DFT results

Formula & Symmetry & System & Method & Average volume per atom [Å3/atom] \\
\hline
Hg2MgS3 & #9 & uniaxial strain ∥ [010]: -1.2% & MACE-MPA-0 (machine-learned potential) & 25.6 \\
CeIrCoSi2 & I-4m2 & - & rMS-RPBEl & 15.8 \\